First-principles data

Compound & Case & Method & Remark & Stored defect energy after relaxation [eV] \\
\hline
disilicon dinitride oxide & struck Si lattice atom, sinoite-type, a > b > c, 3 N + 1 O coordinated site, 200 atoms, T = 0 K, PKA direction [0.15 0.22 -1], 48° off the closest bond, passing 0.8 Å from the N atom 3.1 Å ahead, one run with a 61.6 eV recoil & HSE06 on r²SCAN geometries & not checked against measurements & 6.54 \\
InGaAs2 & recoiling As atom, CuAu-ordered zinc blende structure, bonded to 2 Ga and 2 In, 144-atom cell at 0 K, kicked along [-1 0.89 0.53], 12° from pointing at a bonded neighbour, on a line that passes 0.5 Å from the Ga atom 2.4 Å ahead, one trajectory after a recoil of 10.9 eV & DFT-r2SCAN & not checked against measurements & 4.66 \\
MoS2 & recoiling S atom, 2H polytype, bonded to 3 Mo, 150-atom cell at 0 K, at r2SCAN+rVV10's lattice, kicked about 3° off [10-10], 65° from pointing at a bonded neighbour, on a line that passes 1.4 Å from the Mo atom 3.7 Å ahead, one trajectory after a recoil of 15.7 eV & DFT-r2SCAN & not checked against measurements & 6.01 \\